DFT results

amorphous In-Zn-O with In:Zn = 2:1, O atom (neighbours In at 2.04 Å (which has 5 O), In at 2.10 Å (5 O), In at 2.10 Å (5 O); 3.03 Å from the defect) at an O vacancy (charge +2; the missing O was bonded to 4 In and 1 Zn; nearest metals Zn at 2.3 Å, In at 2.4 Å, In at 2.4 Å, In at 2.5 Å and In at 2.8 Å) by r2SCAN ΔSCF (remark: not checked against measurements; a learned potential made the glass; includes a lasting rearrangement of the glass; without the cell's charged background, about 0.2 eV higher per unit of positive charge) => O 1s XPS binding energy shift vs. the mean over O atoms in the defect-free film -0.21 eV
ceria (CeO₂), V_O–Sc_Ce, charge +1, atom: O with 4 Ce at 2.32 to 2.38 Å, 4.5 Å from the defect by PBEsol ΔSCF on r2SCAN geometries (remark: such values missed their lab check) => O 1s core-level binding energy shift from the defect-free crystal 0.20 eV
clean Ta(110), O atom (bonded to C, and to 3 Ta of the surface; one of 4 alike) of intact adsorbed Mo(CO)6, 0.81 nm⁻² coverage by PBEsol ΔSCF on r2SCAN+rVV10 geometries (remark: not checked against measurements) => core-level shift (CLS) of O 1s, after addition of the surface's pre-adsorption work function, with respect to O bound to C in the free hexacarbonylmolybdenum(0) molecule -2.52 eV
Ir(111), with a quarter layer of O in fcc hollows (2×2), O atom (bonded to C, and to Ir of the surface) of intact adsorbed EtCOOH, coverage 0.98 per nm² by RPBE ΔSCF on r2SCAN+rVV10 geometries (remark: not checked against measurements; at best metastable, as a reacted form is lower) => core-level O 1s binding-energy shift (relative to O bonded to C in gaseous EtCOOH, after adding the adsorbate-free surface's work function) -0.51 eV
amorphous Ga-Zn-O with Ga:Zn = 1:5, O atom (neighbours Ga at 1.81 Å (which has 4 O), Zn at 1.87 Å (4 O), Zn at 1.91 Å (4 O); 3.98 Å from the defect) at an O vacancy holding one H (charge +1; as H on metal; the missing O was bonded to 4 Zn; nearest metals Zn at 1.6 Å, Zn at 2.0 Å, Zn at 2.1 Å, Zn at 2.9 Å and Zn at 3.5 Å) by LAK ΔSCF on r2SCAN geometries (remark: not checked against measurements; a learned potential made the glass; without the cell's charged background, about 0.2 eV higher per unit of positive charge) => O 1s XPS binding energy shift vs. the mean over O atoms in the defect-free film -0.05 eV
β-Ga2O3 (C2/m), Li on Ga's site next to Li on Ga's site, charge 0, on the Ga site with 4 O at 1.84 to 1.87 Å, atom: O with 1 O at 1.50 Å, 2 Ga at 1.96 to 2.14 Å and 1 Li at 2.05 Å, 2.1 Å from the defect by r2SCAN ΔSCF (remark: such values missed their lab check; less sure, as charge may have moved towards the hole) => O 1s BE shift referenced to the same crystallographic site in the pristine host 2.22 eV, O 1s binding energy minus its site-averaged value in the defect-free lattice 2.34 eV, final-state relaxation contribution to the O 1s BE shift from the perfect-lattice value at the same site -0.33 eV
non-crystalline SiO₂ layer over a non-crystalline InGaZnO₄ underlayer, O atom (bonded to 1 O at 1.44 Å and 2 Ga at 1.93 to 2.11 Å; 4.2 Å from the defect's centre; 5.7 Å into the amorphous InGaZnO4 from the other interface) at interstitial O (charge 0; 6.2 Å into the amorphous InGaZnO4 from the interface) in a stack by PBEsol ΔSCF on HSE06 geometries (remark: atoms' shifts narrowly missed their lab check; one small model of the interface; includes a wider rearrangement of the stack; atoms move off their sites) => ΔBE(O 1s) vs. the interior mean of defect-free amorphous InGaZnO₄ 1.85 eV, initial-state component of the O 1s binding-energy shift, referenced to the average peak position inside the pristine a-InGaZnO₄ 1.47 eV, final-state contribution to the O 1s core-level shift relative to the mean line inside defect-free amorphous InGaZnO₄ 0.38 eV
α-quartz GeO2 (P3121), Hf on Ge's site next to a vacancy of O, charge +2, atom: O with 3 Ge at 1.87 to 1.93 Å, 1.9 Å from the defect by r2SCAN ΔSCF (remark: such values missed their lab check) => O 1s core-level binding energy shift from the defect-free crystal 2.38 eV, O 1s initial-state CLS vs. defect-free bulk 2.69 eV, final-state contribution to the O 1s core-level shift relative to the perfect crystal -0.31 eV
amorphous In₂O₃, O atom (neighbours In at 2.01 Å (which has 5 O), In at 2.08 Å (5 O), In at 2.09 Å (5 O); 2.44 Å from the defect) at an O vacancy (charge +2; the missing O was bonded to 3 In; nearest metals In at 2.1 Å, In at 2.2 Å, In at 2.4 Å, In at 2.8 Å and In at 3.3 Å) by HSE06 ΔSCF on r2SCAN geometries (remark: not checked against measurements; a learned potential made the glass; without the cell's charged background, about 0.2 eV higher per unit of positive charge) => O 1s XPS binding energy shift vs. the mean over O atoms in the defect-free film 0.21 eV
amorphous InGaZnO₄, O atom (neighbours In at 2.08 Å (which has 5 O), In at 2.12 Å (4 O), In at 2.38 Å (4 O); H at 2.25 Å; 2.16 Å from the defect) at an O vacancy with one H 3.5 Å away (charge -1; as H on metal; the missing O was bonded to 3 In and 1 Ga; the metals nearest to the vacant site are In at 1.6 Å, In at 1.8 Å, In at 2.2 Å, Zn at 3.5 Å and Ga at 3.6 Å) by r2SCAN ΔSCF (remark: not checked against measurements; a learned potential made the glass; metals trap two of the electrons, and in HSE06 such forms are almost never as stable as charge +1; without the cell's charged background, about 0.2 eV higher per unit of positive charge) => O 1s XPS binding energy shift vs. the mean over O atoms in the defect-free film -1.23 eV
amorphous Ga-Zn-O with Ga:Zn = 5:1, O atom (neighbours Ga at 1.84 Å (which has 4 O), Ga at 1.84 Å (3 O), Zn at 1.89 Å (4 O); 2.61 Å from the defect) at an O vacancy holding one H (charge -1; as H on metal; the missing O was bonded to 3 Ga; nearest metals Ga at 1.8 Å, Ga at 1.8 Å, Ga at 1.9 Å, Zn at 3.6 Å and Ga at 3.6 Å) by r2SCAN ΔSCF (remark: not checked against measurements; a learned potential made the glass; metals trap two of the electrons; without the cell's charged background, about 0.2 eV higher per unit of positive charge) => O 1s XPS binding energy shift vs. the mean over O atoms in the defect-free film -0.30 eV
cubic Y₂O₃ (Ia3̄, #206), Si_Y–Ca_Y, charge 0, on the Y site with 6 O at 2.25 to 2.33 Å, atom: O with 1 Si at 1.67 Å, 2 Y at 2.53 to 2.55 Å and 1 Ca at 2.78 Å, 1.7 Å from the defect by PBEsol ΔSCF on r2SCAN geometries (remark: such values missed their lab check) => O 1s core-level binding energy shift from the defect-free crystal 0.64 eV
HfO₂/GaN(0001), O atom (bonded to 2 Hf at 1.90 to 1.94 Å with an angle of 142°; 0.8 Å from the defect's centre; 2.4 Å into the amorphous HfO2 from the interface at the Ga face (0001) of GaN) at an O vacancy (charge 0; 2.5 Å into the amorphous HfO2 from the interface at the Ga face (0001) of GaN) in a stack by HSE06 ΔSCF (remark: atoms' shifts narrowly missed their lab check; one small model of the interface; atoms move off their sites) => O 1s core-level shift relative to the same atom in the defect-free structure -1.02 eV
In-Ga-Zn oxide (amorphous, 2:1:3 metal atomic ratio), O atom (neighbours Zn at 2.08 Å (which has 4 O), In at 2.11 Å (4 O), In at 2.11 Å (5 O), In at 2.35 Å (6 O); 1.98 Å from the defect) at an O vacancy (charge +2; the missing O was bonded to 2 In and 2 Zn; nearest metals Zn at 2.1 Å, In at 2.3 Å, In at 2.3 Å, Zn at 2.4 Å and Zn at 3.5 Å) by LAK ΔSCF on r2SCAN geometries (remark: not checked against measurements; a learned potential made the glass; without the cell's charged background, about 0.2 eV higher per unit of positive charge) => O 1s XPS binding energy shift vs. the mean over O atoms in the defect-free film -0.04 eV
amorphous Ga-Zn-O with Ga:Zn = 2:1, O atom (of a hydroxyl; neighbours Ga at 1.87 Å (which has 4 O), Zn at 2.06 Å (4 O), Ga at 2.32 Å (6 O); H at 0.979 Å; 0.98 Å from the defect) at an O vacancy holding two H (charge +2; as one H on metal and a hydroxyl; the missing O was bonded to 2 Ga and 1 Zn; nearest metals Ga at 1.7 Å, Zn at 2.0 Å, Ga at 2.5 Å, Zn at 2.9 Å and Ga at 3.1 Å) by HSE06 ΔSCF on r2SCAN geometries (remark: a learned potential made the glass; includes a lasting rearrangement of the glass; without the cell's charged background, about 0.2 eV higher per unit of positive charge) => O 1s XPS binding energy shift vs. the mean over O atoms in the defect-free film 1.74 eV
Si(100)-(2×1), with one OH and one H on each dimer, and every OH on the same side of the row, O atom (in a molecule with no bond to the surface; bonded to C; accepting an H bond from O) of intact adsorbed EtCOOH, coverage 0.85 per nm² by HSE06 ΔSCF on r2SCAN+rVV10 geometries (remark: not checked against measurements; the surface is metastable, as it has a lower form; at best metastable, as a reacted form is lower) => O 1s core-electron binding-energy shift relative to molecular propanoic acid in the gas phase, O bound to C -1.49 eV
SiO₂/Si₀.₇₅Ge₀.₂₅(001) strained to Si, O atom (bonded to 2 Si at 1.61 to 1.68 Å with an angle of 134°; 3.3 Å from the defect's centre; 0.8 Å into the amorphous SiO2 from the interface) at a Si dangling bond (backed by three Si) (charge -1; 0.5 Å into the Si0.75Ge0.25 from the interface) in a stack by PBEsol ΔSCF on HSE06 geometries (remark: atoms' shifts narrowly missed their lab check; one small model of the interface; the alloy is an ordered stand-in) => ΔBE(O 1s) vs. the interior mean of defect-free amorphous SiO₂ -1.58 eV, initial-state component of the O 1s binding-energy shift, referenced to the average peak position inside the pristine a-SiO₂ -0.55 eV, final-state contribution to the O 1s core-level shift relative to the mean line inside defect-free amorphous SiO₂ -1.03 eV
monoclinic HfO₂(001) slab supported on non-crystalline SiO₂, O atom (bonded to 1 Si at 1.71 Å and 2 Hf at 2.11 to 2.17 Å; 3.4 Å from the defect's centre; at the interface) at interstitial H (charge +1; 1.5 Å into the amorphous SiO2 from the interface) in a stack by PBEsol ΔSCF on HSE06 geometries (remark: atoms' shifts narrowly missed their lab check; one small model of the interface) => O 1s core-level shift relative to the same atom in the defect-free structure 0.18 eV, ΔE_B^initial(O 1s) vs. the same atom without the defect 0.22 eV, final-state contribution to the O 1s core-level shift relative to the same atom without the defect -0.04 eV
In-Ga-Zn oxide (amorphous, 1:1:2 metal atomic ratio), O atom (neighbours Zn at 1.97 Å (which has 4 O), Zn at 2.03 Å (4 O), In at 2.08 Å (5 O), In at 2.15 Å (5 O)), quenched sample no. 8, free of defects by HSE06 ΔSCF on r2SCAN geometries (remark: not checked against measurements; a learned potential made the glass) => O 1s XPS binding energy shift vs. the mean over O atoms in the defect-free film 0.00 eV
non-crystalline Hf₀.₅Zr₀.₅O₂ layer over a non-crystalline SiO₂ underlayer, O atom (bonded to 2 Zr at 2.02 to 2.06 Å and 1 Hf at 2.20 Å; 2.0 Å from the defect's centre; 3.5 Å into the amorphous Hf0.5Zr0.5O2 from the interface) at an O vacancy (charge 0; 2.7 Å into the amorphous Hf0.5Zr0.5O2 from the interface) in a stack by HSE06 ΔSCF (remark: atoms' shifts narrowly missed their lab check; one small model of the interface) => ΔBE(O 1s) vs. the interior mean of defect-free amorphous Hf₀.₅Zr₀.₅O₂ 0.16 eV
amorphous HfO2 on monolayer MoS2, O atom (bonded to 2 Hf at 1.97 to 1.98 Å with an angle of 102°; 0.0 Å from the defect's centre; 1.2 Å into the amorphous HfO2 from the interface) at an O dangling bond (backed by two Hf) (charge -1; 1.2 Å into the amorphous HfO2 from the interface) in a stack by r2SCAN ΔSCF on HSE06+D3(BJ) geometries (remark: atoms' shifts narrowly missed their lab check; one small model of the interface) => O 1s core-level shift relative to the same atom in the defect-free structure -2.62 eV
amorphous In-Ga-Zn oxide (In:Ga:Zn = 4:1:1), O atom (of those within 4 Å) whose 1s level changes most at an O vacancy holding one H (charge +1) by r2SCAN ΔSCF (remark: not checked against measurements; a learned potential made the glass; without the cell's charged background, about 0.2 eV higher per unit of positive charge; some sites include a lasting rearrangement of the glass) => ΔE_B(O 1s) relative to the O average in the defect-free film (mean of the 4 sites coordinated to 4 In) 0.18 eV
hydroxylated monoclinic HfO2(-111), with 2.3 terminal OH and 2.3 bridging OH per nm², O atom (in C3H8AlO2; bonded to C and Al, and to Hf of the surface) of the adsorbed product of the step O-AlMe(OiPr)* + H2O → O-Al(OH)(OiPr)* + CH4 (earlier: AlMe2(OiPr) monomer binds at O-H and loses Me as CH4), coverage 0.76 per nm² by PBEsol ΔSCF on r2SCAN+rVV10 geometries (remark: not checked against measurements; the product may have lower forms) => O 1s core-level shift with respect to O bound to C and Al in gaseous dimethylaluminum isopropoxide -0.07 eV
amorphous In-Ga oxide (In:Ga = 1:5), O atom (neighbours Ga at 1.84 Å (which has 4 O), Ga at 1.85 Å (4 O), In at 2.19 Å (6 O)), defect-free, quenched sample 8 by r2SCAN ΔSCF (remark: not checked against measurements; a learned potential made the glass) => O 1s XPS binding energy shift vs. the mean over O atoms in the defect-free film -0.04 eV